Computed values

rev-vdW-DF2 gives GeSbTe₃ (space group P2₁/m, no. 11) an enthalpy of formation of -0.07 eV atom⁻¹. SevenNet-l3i5 (machine-learned potential) predicts that Ti₃Ru₂ (space group P4/mmm, no. 123) has an enthalpy of formation of -0.62 eV atom⁻¹.